Simulation summary

## KInSe2 (P-3m1), on the lattice of KScSe2
r2SCAN meta-GGA results
lowest optical phonon frequency at Γ (imaginary shown as negative): 93.37 cm⁻¹
relative permittivity ε_r (electronic contribution, averaged over directions): 5.945
polarization-averaged long-wavelength refractive index: 2.438

## PbAlPt (F-43m)
GGA-PBEsol results
lowest optical phonon frequency at Γ (imaginary shown as negative): 134.2 cm⁻¹